A15 triniobium tin [Pm-3n, cubic]; r2SCAN; lattice parameter a: 5.304 Å; ρ: 8.847 g/cm3; mean nearest-neighbour (NN) spacing: 2.730 Å; mean nearest-neighbour (NN) distance of tin for a coordination number of 12: 2.965 Å; vs observed: a = 5.291 Å (Cr3Si type, 75 at.% Nb), density 8.92 g/cm³ (Cr3Si type, from X-ray cell, X-ray density)
monoclinic ordered GeS<sub>0.5</sub>Te<sub>0.5</sub> [Cm, monoclinic]; PBEsol; lattice parameter a: 7.091 Å; b: 3.976 Å; unit cell dimension c: 6.796 Å; ρ: 5.600 g/cm3; mean nearest-neighbour (NN) spacing: 2.599 Å; lattice parameter β (conventional cell): 109.3 deg